Calculations on an O atom (neighbours Ga at 1.87 Å (which has 4 O), Zn at 2.01 Å (4 O), In at 2.20 Å (5 O); 3.89 Å from the defect) at an O vacancy holding one H (charge -1; as H on metal; the missing O was bonded to 3 In and 1 Ga; nearest metals Ga at 2.0 Å, In at 2.2 Å, In at 2.3 Å, In at 2.7 Å and In at 3.0 Å) in reduced-density amorphous InGaZnO₄ (ρ = 5.53 g cm⁻³) with r2SCAN ΔSCF (remark: not checked against measurements; a learned potential made the glass; metals trap two of the electrons, and in HSE06 such forms are almost never as stable as charge +1; without the cell's charged background, about 0.2 eV higher per unit of positive charge) yield an O 1s core-level binding energy shift relative to the O average in the defect-free film of -0.13 eV.